DFT results

amorphous Ga-Zn oxide (Ga:Zn = 5:1), Ga atom (bonded to 4 O at 1.83 to 1.89 Å), defect-free, quenched sample 5 by LAK on r²SCAN geometries (remark: such values missed their lab check; a learned potential made the glass) → quadrupole interaction constant C_Q of the ⁷¹Ga nucleus 10.0 MHz